Calculated properties

In$_3$Ga$_2$Te$_3$Se$_2$(100) slab [I4/mmm], 6.2 Å thick by DFT (PBEsol) => specific surface energy 0.41 J/m²
FeIr$_2$(100) slab [C2/m], 18.6 Å thick by r2SCAN meta-GGA (remark: not the ground state; doubtful) => workfunction 5.04 eV
Ta2Nb4As3P3 [Cm] by HSE06 hybrid DFT => DOS within ~0.4 eV of E$_F$ 0.170 states/eV per atom
NbPd [P4/mmm] by r2SCAN meta-GGA => cell volume per atom 16.1 Å³ per atom
TlFeS2 [C2/m], (100) surface, 15.1 Å film by DFT-LDA (remark: not the ground state; doubtful: it includes the strain energy of another functional's geometry) => specific surface energy 0.34 J/m²
CsCl-type RhIn [Pm-3m], Sb substituting for In, 1 in 16 by r2SCAN+rVV10 => energy of substitution 0.97 eV
BaTiO$_3$ (barium titanate) [C222$_1$] by optB88-vdW (remark: doubtful: it includes the strain energy of another functional's geometry) => enthalpy of formation -3.57 eV/atom [observed: BaTiO3 (P4mm): formation enthalpy -1659.8 kJ/mol (298 K)]
TaMo$_2$CN$_2$ [P$\bar{6}$m2] by PBEsol+DMFT => largest long-lived d-shell local moment in the paramagnetic state 0.065 Bohr magnetons, largest equal-time local magnetic moment of any d shell 1.692 Bohr magnetons